First-principles data

| Crystal | Symmetry | Case | Functional | Remark | Result |
|---|---|---|---|---|---|
| Ti2In4N | P-3m1 | no spin | r²SCAN | - | calculated band gap 0.00 eV |
| rutile SnO2 | P42/mnm | In on Sn's site | r2SCAN, against HSE06's band edges | - | defect's acceptor level, above the valence-band top 0.85 eV; defect's deepest level, from the nearer band edge 0.85 eV; peak of the defect's emission 0.97 eV; defect's classical barrier to capture 0.23 eV |
| BiGa₁₁Nb₁₈ | #5 | - | r²SCAN | - | formation energy -0.37 eV/atom |
| Pb₃Ca₇O₂ | #65 | - | r²SCAN | - | formation energy -1.50 eV/atom |
| InMgCuTe₃ | #21 | - | r2SCAN+rVV10 | - | magnetic moment 0.00 μB/atom |
| ordered Fe₃Sn₀.₅Si₀.₅ | #123 | - | r²SCAN | - | mean energy of a set of vacancies 0.84 eV |
| Be₂Pt₃Fe | #123 | - | r²SCAN | - | energy of the cheapest swap of two unlike atoms 1.41 eV |
| Hf₃Sc₃N₅ | #8 | (10-1)-oriented surface | r²SCAN | - | surface energy 1.61 J/m2 |
| B₂AsP | #122 | (100)-oriented surface | r²SCAN | - | ionization potential 5.26 eV |
| NbTi₅Mg₄O₁₆ | #1 | - | r²SCAN | the magnetic order is undecided | largest atomic moment 0.21 μB; magnetisation 0.04 T; lead of parallel spins over the best other order 0.0 meV per magnetic atom |
| MgZn26S27 | F-43m | - | r2SCANh | - | density 4.04 g/cm³; energy above competing phases 3 meV/atom |
| HfPtAl | Pnma | - | r²SCAN | - | mean surface energy of the equilibrium shape 1.887 J/m²; share of the equilibrium shape on its main form of face 33 %; flatness of the equilibrium shape 1.06; elongation of the equilibrium shape 1.02; sphericity of the equilibrium shape 0.95; formation energy of a 5 nm particle -0.837 eV per atom |
| Sc2GeSe | R-3m | neutral Se vacancy, Se-rich | r²SCAN | - | formation energy 4.58 eV |
| ZnAg₂SiS₄ | #121 | - | r²SCAN | - | shear modulus 22 GPa; Young's modulus 59 GPa |
| Ga₂Sr₃O₆ | #139 | - | r²SCAN | - | formation energy -2.65 eV/atom |
| monoclinic aluminum niobate | #12 | - | r2SCAN+rVV10 | - | bulk modulus 196 GPa |